First-principles data

formula; system; functional; remark; core-level Pd 3d5/2 binding energy (from the Fermi level, calibrated to one measured line) [eV]; core-level Pd 3d5/2 binding-energy shift (relative to the substrate's own line) [eV]
bare Pd(111) surface; "surface Pd atom (bonded to H and 9 Pd, and to Si of the adsorbate; 0.1 Å above the adsorbate-free surface's top heavy atom; one of 2 alike) beside the adsorbed product of the step SiH4 → SiH3* + H*, areal coverage of 0.95 per square nanometer"; RPBE ΔSCF on r²SCAN+rVV10 geometries; "its lab check passed, but had no case like this; the product may have lower forms"; 335.96; 0.87